Computed values

isolated Mn⁰–Zn⁰ atom pair, lowest electronic state found, positive if the Zn end is positive; scalar-relativistic r2SCAN; dipole moment with the atoms 0.25 Å apart: -1.26 D; dipole moment with the atoms 0.3 Å apart: -0.46 D; dipole moment with the atoms 0.35 Å apart: -2.24 D; dipole moment with the atoms 0.4 Å apart: -2.75 D; dipole moment with the atoms 0.45 Å apart: -2.77 D; dipole moment with the atoms 0.5 Å apart: -2.37 D
gaseous Y(tfac)3, tfac: trifluoroacetylacetonato; PBE0-D3(BJ); molecular dipole moment: 3.55 D; highest occupied molecular orbital eigenvalue, ε_HOMO: -7.38 eV; theoretical H-L gap: 5.09 eV; vibrational zero-point energy: 705.9 kJ/mol; S°(298 K): 877 J/(mol K); harmonic vibrational frequency of the most intense IR band: 1679 1/cm
gaseous HfCp(NH2)2, name: diamido(cyclopentadienyl)hafnium; ωB97M-V without VV10//ωB97X-D3(BJ); electric dipole moment: 0.28 D
gaseous RuS, name: ruthenium monosulfide; ωB97M-V without VV10//ωB97X-D3(BJ); electric dipole moment: 4.56 D
gaseous AlMe2Cl(CO); PBE0-D3(BJ); molecular dipole moment: 2.93 D; highest occupied molecular orbital eigenvalue, ε_HOMO: -7.67 eV; theoretical H-L gap: 5.48 eV; vibrational zero-point energy: 209.7 kJ/mol; S°(298 K): 410 J/(mol K); harmonic vibrational frequency of the most intense IR band: 2281 1/cm
gaseous SiCl2(OiPr)2; PBE0-D3(BJ); molecular dipole moment: 0.27 D; highest occupied molecular orbital eigenvalue, ε_HOMO: -8.46 eV; theoretical H-L gap: 8.19 eV; vibrational zero-point energy: 531.1 kJ/mol; S°(298 K): 505 J/(mol K); harmonic vibrational frequency of the most intense IR band: 1110 1/cm
isolated V⁰–Kr⁰ atom pair, lowest electronic state found, positive if the Kr end is positive; scalar-relativistic r2SCAN; dipole moment with the atoms 1.2 Å apart: -0.33 D; dipole moment with the atoms 1.3 Å apart: -0.40 D; dipole moment with the atoms 1.4 Å apart: -0.46 D; dipole moment with the atoms 1.5 Å apart: -0.21 D; dipole moment with the atoms 1.6 Å apart: 0.11 D; dipole moment with the atoms 1.8 Å apart: 0.83 D
gaseous MoO(NH2NH)(OH)Cl2; ωB97X-D3(BJ); electric dipole moment: 6.58 D
gaseous AlCl2(hfac), hfac: hexafluoroacetylacetonato; PBE0-D3(BJ); molecular dipole moment: 3.84 D; highest occupied molecular orbital eigenvalue, ε_HOMO: -8.93 eV; theoretical H-L gap: 4.91 eV; vibrational zero-point energy: 189.2 kJ/mol; S°(298 K): 530 J/(mol K); harmonic vibrational frequency of the most intense IR band: 1253 1/cm
gaseous SbBr; PBE0-D3(BJ); molecular dipole moment: 1.76 D; highest occupied molecular orbital eigenvalue, ε_HOMO: -6.35 eV; theoretical H-L gap: 3.34 eV; vibrational zero-point energy: 1.6 kJ/mol; S°(298 K): 262 J/(mol K); harmonic vibrational frequency of the most intense IR band: 260 1/cm
gaseous Ge(OMe)2, name: dimethoxogermanium; ωB97M-V without VV10//ωB97X-D3(BJ); electric dipole moment: 1.41 D
gaseous NbF5(py), py: pyridine; PBE0-D3(BJ); molecular dipole moment: 6.82 D; highest occupied molecular orbital eigenvalue, ε_HOMO: -8.72 eV; theoretical H-L gap: 6.15 eV; vibrational zero-point energy: 270.1 kJ/mol; S°(298 K): 462 J/(mol K); harmonic vibrational frequency of the most intense IR band: 670 1/cm